Compound; Method; Remark; Relative energy of substitutional O, referenced to the most stable O state there [eV]; Energy penalty for interstitial occupancy by O relative to its most stable state there [eV]
O diffusion along the Σ5 (001) twist grain boundary in bcc Mo; RPBE; the same calculation in r2SCAN missed its lab check; 1.02; 0.00